HSE06 predicts that HfOsGe (P$\bar{6}$2m) (remark: not checked against measurements; the lattice has imaginary phonons at 295 K in one or more functionals) has a ρ₀λ product along a (constant mean free path approximation) of 44.2 ×10⁻¹⁶ Ω m², a ρ₀λ product along c (constant mean free path approximation) of 7.36 ×10⁻¹⁶ Ω m² and an orientation-averaged ρ₀λ figure of merit in the constant-mean-free-path approximation of 16.6 ×10⁻¹⁶ Ω m².

r2SCAN + SOC gives LuPdGe (Imm2) (after r2SCAN structural relaxation, unit cell with a < c < b) a ρ₀λ product along a (constant mean free path approximation) of 14.8 ×10⁻¹⁶ Ω m², a product of bulk resistivity and electron mean free path for current along b, with constant mean free path of 46.7 ×10⁻¹⁶ Ω m², a ρ₀λ product along c (constant mean free path approximation) of 39.6 ×10⁻¹⁶ Ω m² and a constant-mean-free-path ρλ (harmonic mean over the three principal axes) of 26.2 ×10⁻¹⁶ Ω m².

LAK gives Ta2NiSe7 (C2/m) (r2SCAN structure, axes b < a < c) (remark: without dispersion, so weakly bound layers or chains may lie too far apart; its Fermi surface is small, so slight doping could change this greatly) a constant-mean-free-path ρλ (harmonic mean over the three principal axes) of 150 ×10⁻¹⁶ Ω m².

PBEsol predicts that Ca$_{2}$Pt$_{2}$Cd (Immm) (remark: not checked against measurements) has a ρ₀λ product along a (constant mean free path approximation) of 11.1 ×10⁻¹⁶ Ω m², a product of bulk resistivity and electron mean free path for current along b, with constant mean free path of 14.0 ×10⁻¹⁶ Ω m², a ρ₀λ product along c (constant mean free path approximation) of 20.7 ×10⁻¹⁶ Ω m² and an orientation-averaged ρ₀λ figure of merit in the constant-mean-free-path approximation of 14.3 ×10⁻¹⁶ Ω m².